Simulation summary

According to rev-vdW-DF2, the direct conversion of solid Al2I6 into Al2I6 vapor (molecular crystal, space group P21/c, 2 formula units per primitive cell) (remark: this method missed its lab check on differences between like compounds) has a change in zero-point energy on sublimation of -1.3 kJ/mol. According to r2SCAN+rVV10, the reaction O-H* + Ru(EtCp)2 → O-Ru(EtCp)* + EtCpH (Ru(EtCp)2 = bis(ethylcyclopentadienyl)ruthenium) at a full inhibitor layer of acetic acid (bound by AcOH + OH* → C2H3O2* + H2O; 4.1 per nm²), less one molecule per cell, on amorphous TiO2 with 4.1 OH per nm² (1.46 nm² cell) (remark: not checked against measurements; an unconfirmed saddle; one patch of a glass that a learned potential made) has a transition-state energy (relative to the separated reactants) of 1.03 eV, an activation barrier (from the adsorbed state) of 2.14 eV and a shift of the transition-state energy by the inhibitor (inhibited less uninhibited surface, each at its best site) of 0.63 eV. At the DFT-LDA level, antipolar orthorhombic (Pbca) Hf0.5Zr0.5O2 with Gd on 3.12% of the cation sites and Ta on 3.12% of the cation sites (stress-free, one quasi-random Hf15Zr15GdTaO64 cell) (remark: not checked against measurements) shows an energy relative to the polar Pca21 phase of -16.5 meV per formula unit. According to r2SCAN+rVV10, a surface O atom (bonded to H and 2 Zr; 0.1 Å above the adsorbate-free surface's top heavy atom) beside reacted H2S (split into SH (on Zr) and H (on O)) on ZrO2(-111) (monoclinic, clean surface) (coverage 0.75 per nm²) (remark: other products may be lower) has a bond length O-H of 0.97 Å, a shortest bond length O-Zr of 2.17 Å and a longest bond length O-Zr of 2.19 Å. According to LAK on r2SCAN geometries, an O atom (bonded to 4 In; 2.97 Å from the defect) at an O vacancy holding one H (charge +1; as H on metal; the missing O was bonded to 2 In and 1 Zn; nearest metals Zn at 1.9 Å, In at 1.9 Å, In at 2.1 Å, Zn at 3.4 Å and Zn at 3.5 Å) in amorphous In-Zn oxide (In:Zn = 1:1) (remark: such values missed their lab check; a learned potential made the glass) has a quadrupole coupling C_Q of ¹⁷O of 0.64 MHz. At the ωB97M-V with measured sublimation enthalpies level, the reaction Rh(acac)(CO)2(g) + 6 H2O(g) → Rh(s) + 3 CO2(g) + 4 CO(g) + 19/2 H2(g) (acac: acetylacetonate) (remark: this method missed its lab check) shows a reaction enthalpy at 298 K of 4.83 eV. According to rev-vdW-DF2, Ni(C2H5)Cl* + H* → NiCl* + C2H6* on NiAl(110) (Al/Ni termination) (remark: this method missed its lab check; the saddle is only one stage's, and another may be higher; DFT didn't follow the whole path) has an activation barrier from the separately adsorbed reactants of 0.33 eV. At the harmonic transition-state theory on rev-vdW-DF2 level, the formation of Ir* and F* from IrF* on the Ir(211) surface with H preadsorbed at an areal density of 5.5 nm⁻² (1.09 nm² cell) (remark: this method missed its lab check on clean surfaces' barriers) shows a log10 of the forward rate constant in s⁻¹ (200 °C) of 1.2, a log10 of the forward rate constant in s⁻¹ (300 °C) of 3.1, a log10 of the forward rate constant in s⁻¹ (400 °C) of 4.4 and a log10 of the backward rate constant in s⁻¹ (300 °C, per site at unit coverages) of 11.7. At the harmonic transition-state theory on rev-vdW-DF2 level, the CH(a) + O(a) → OH(a) + C(a) step at the ruthenium (10-11) surface (remark: this method missed its lab check on barriers) shows a log10 of the forward rate constant in s⁻¹ (200 °C, per site at unit coverages) of -5.2, a log10 of the forward rate constant in s⁻¹ (300 °C, per site at unit coverages) of -2.0, a log10 of the forward rate constant in s⁻¹ (400 °C, per site at unit coverages) of 0.3 and a log10 of the backward rate constant in s⁻¹ (300 °C, per site at unit coverages) of 2.0. At the r2SCAN + Landauer transport level, the Ag impurity in a Σ5(001) twist boundary of FCC Cu (substituting for Cu, 3.13 solute atoms per nm²) (remark: this method missed its lab check on pure metals' clean boundaries; may not be converged) shows a specific resistance added to the clean boundary's of 0.006 fΩ m², a specific resistance of 0.164 fΩ m², a mean electron reflection probability of 15.3 % and a Landauer conductance per area of 0.9372 ×10¹⁵ S/m². According to rev-vdW-DF2, SiCl2F2 adsorbed at the Ru/Si-terminated (110) face of CsCl-type RuSi has a zero-point energy change on adsorption of 0.02 eV, a net Bader charge on the adsorbate of -0.04 e, a work function change on adsorption (one adsorbate per 0.97 nm²) of -0.12 eV and a highest harmonic wavenumber of the adsorbate of 947 cm-1. According to r2SCAN+rVV10, polar orthorhombic (Pca21) Hf0.5Zr0.5O2 with Ti on 6.25% of the cation sites (clamped to the polar phase's (111) plane at +3% biaxial strain, in its own lowest orientation, one quasi-random Hf15Zr15Ti2O64 cell) has a volume per cation site of 34.42 Å³ and a mean in-plane stress (positive if tensile) of 6.7 GPa. At the r2SCAN+rVV10 level, one He atom in amorphous carbon-doped silicon oxide (SiCOH) with a methyl/Si molar ratio of one third (represented by Si30C10O55H30) (at one cell's lowest site, centred 2.87 Å from the nearest atom of the undisturbed glass, closest contact He to H 2.88 Å, at rest) (remark: the glass is a bond-switching model) shows a Bader charge of He of -0.01 e, a largest displacement of an atom of the glass of 0.02 Å and a strain energy of the glass of 0.00 eV. According to PBE0-D3(BJ)//ωB97X-D3(BJ), the gas-phase insertion pathway from MoOCl4 + SiF2 to MoO(SiClF2)Cl3 (remark: the same calculation in ωB97M-V missed its lab check on transition metals' reaction enthalpies) has a reaction enthalpy at 298 K of -204.5 kJ/mol. At the a collision-limit estimate on ωB97M(2)//PBE0-D3(BJ) level, the gas-phase reaction InCl3(NH2Me) → InCl3 + MeNH2 (remark: not checked against measurements) shows a log10 of an upper bound on the high-pressure rate constant in s⁻¹ (200 °C) of 2.5, a log10 of an upper bound on the high-pressure rate constant in s⁻¹ (300 °C) of 5.2 and a log10 of an upper bound on the high-pressure rate constant in s⁻¹ (400 °C) of 7.1. At the ωB97M-V with measured sublimation enthalpies and rev-vdW-DF2's formation energy of the solid level, the reaction Ni(acac)2(g) + Si2H6(g) → NiSi2(s) + 3 C2H2(g) + 4 CO(g) + 7 H2(g) (acac: acetylacetonate) (remark: this method missed its lab check) shows a reaction enthalpy at 298 K of 8.96 eV. According to RPBE//rev-vdW-DF2, *SiH3Cl → *SiH3 + *Cl on the Co/Si-terminated CoSi2(110) facet (remark: it probably has a faster way to split) has an energy of the transition state relative to the gas-phase reactant of 0.81 eV. At the r2SCAN ΔSCF on r2SCAN+rVV10 geometries level, a Y atom (bonded to 15 C) of gaseous tris(methylcyclopentadienyl)yttrium (Y(MeCp)3) (isolated molecule) (remark: its lab check passed, but lacked some of these elements; less sure for a transition metal in a compound) shows a core-level Y 3d5/2 binding-energy shift (relative to Y bonded to 15 C in gaseous YCp3) of -0.31 eV, an initial-state part of the Y 3d5/2 shift (relative to Y bonded to 15 C in gaseous YCp3) of -0.20 eV and a final-state (screening) part of the Y 3d5/2 shift (relative to Y bonded to 15 C in gaseous YCp3) of -0.11 eV. According to transition-state theory on r2SCAN+rVV10, the reaction Cl* + SiH3Me → H* + SiH2MeCl (SiH3Me = methylsilane) on Cl/Si(100)-(2×1) at one Cl per dimer atom (1.18 nm² cell, gas at 10 Pa) (remark: this method missed its lab check on sticking probabilities) has a Arrhenius activation energy of the reaction from the adsorbed state (250 °C) of 1.46 eV, a log10 of the prefactor of the reaction from the adsorbed state in s⁻¹ (250 °C) of 10.9, a log10 of the rate constant of the reaction from the adsorbed state in s⁻¹ (250 °C) of -3.2, a log10 of the reverse rate constant in s⁻¹ (250 °C) of -0.7 and a log10 of the reaction probability per collision (250 °C) of -16.8. According to r2SCAN-D4/SMD//B3LYP-D4 with no outer waters, the aqueous conversion of [Ta(C2H4O2)(OH)3(H2O)] (distorted octahedral, singlet, ligand bound by 2 alcohol O) to [Ta(C2H5O2)(OH)4(H2O)] (octahedral, singlet, ligand bound by 1 alcohol O, protonated at alcohol O) (balanced by liquid water; ligand, in any protonation state: ethylene glycol) (remark: not checked against measurements) has a standard Gibbs energy change at 25 °C of 13.4 kJ/mol. At the PBEsol ΔSCF on r2SCAN+rVV10 geometries level, a surface N atom (bonded to 2 H and Si, and to Al of the adsorbate; level with the adsorbate-free surface's top heavy atom; one of 2 alike) beside the adsorbed product of the step N-AlMe(OiPr)* + NH3 → N-Al(NH2)(OiPr)* + CH4 (earlier: AlMe2(OiPr) monomer binds at N-H and loses Me as CH4) on β-Si3N4(0001) with 6.0 NH2 and 6.0 NH per nm² (coverage 0.67 per nm²) (remark: its lab check passed, but had no case like this; the product may have lower forms) shows a core-level N 1s binding energy (from the vacuum level of the adsorbate-free surface, calibrated to one measured line) of 402.65 eV and a core-level N 1s binding-energy shift (relative to the substrate's own line) of 2.10 eV. At the CCSD(T)//ωB97X-D3(BJ) level, the ion-pair process e⁻ + ZnCl2(AsH3) → [ZnCl2]⁻ + [AsH3]⁺ + e⁻ (gas phase) (remark: not checked against measurements) shows a thermochemical threshold energy at 0 K of 8.95 eV. At the scalar-relativistic ωB97M-V level, a free pair of neutral hydrogen and lutetium atoms (lowest electronic state found, classical scattering by the repulsive part of the potential, by centre-of-mass energy) (remark: not checked against measurements) shows a momentum-transfer cross section (at 100 eV) of 1.16 Å², a momentum-transfer cross section (at 300 eV) of 0.564 Å², a momentum-transfer cross section (at 1000 eV) of 0.220 Å² and a momentum-transfer cross section (at 3000 eV) of 0.0815 Å². According to PBEsol (partly with r2SCAN force constants) + T-matrix and Boltzmann transport, Cr at the In position in ZnInGaO4 (indium gallium zinc oxide) [#160] (ordered model, neutral, 3 unpaired electrons, 1e20 defects/cm³, averaged over directions) (remark: the same calculation in r2SCAN missed its lab check; leaves out scattering by the defect's spin or reorientation; the real, disordered material conducts heat much less well) has a lattice thermal conductivity at 300 K (with only the defect's mass change) of 22.2 W/(m K) and a lattice thermal conductivity at 300 K (with only the defect's force-constant change) of 22.5 W/(m K).